Calculated properties

hexagonal CuGaMn in P6<sub>3</sub>/mmc by SevenNet-0 (machine-learned potential) -> cell volume per atom 13.4 Å³ per atom
tetragonal Ge<sub>2</sub>PdTi<sub>2</sub> in P4/mbm by PET-OMAD-S (machine-learned potential) -> cell volume per atom 15.4 Å³ per atom